## IrGa₂ (No. 189), (101̄0) surface, 12.3 Å slab
r2SCAN results
surface energy: 1.4 J/m²

## scheelite-type strontium molybdate (No. 88), molybdenum-site erbium (Er_{Mo}), substituted fraction x = 1/4
r2SCAN results
net spin moment of the cell: 6 μB
largest spin moment on one atom: 3.121 μB

## KBiSTe (No. 160), neutral antisite bismuth on the sulfur sublattice (Bi_{S}), cell size N_atoms = 28
r2SCAN results
net spin moment of the cell: 1 μB
largest spin moment on one atom: 0.335 μB

## Cu₂Al₂S₃Te (No. 5), sulfur-site phosphorus (P_{S}) (site 1 of 2), substituted fraction x = 1/12
r2SCAN results
calculated widest gap near the Fermi level: 1.345 eV
calculated gap between filled and empty levels: 0.000 eV

## Mn₃SnC (No. 221), carbon-site chlorine (Cl_{C}), substituted fraction x = 1/7
PBEsol results
density of states within about 0.4 eV of the Fermi level: 0.835 states/eV per atom
spin polarisation near the Fermi level: -22.60 %
net spin moment of the cell: 19.31 μB
largest spin moment on one atom: 1.003 μB

## SnGeSSe3 (Cm), sheet, 1 layer
HSE06+D3(BJ) results
calculated smallest direct gap: 1.070 eV

## M-type gadolinium tantalate (No. 15), gadolinium-site zirconium (Zr_{Gd}), substituted fraction x = 1/4
HSE06 results
remark: doubtful: it includes the strain energy of another functional's geometry
substitution energy: 2.4 eV

## tetragonal yttrium niobate (No. 88), (001) surface, 13.6 Å slab
LDA results
ionization potential: 7.6 eV